First-principles data

We ran HSE06 on Mg₈Au₂Cu₄AlGa [P2/m] and found that its calculated E_gap is 0.00 eV.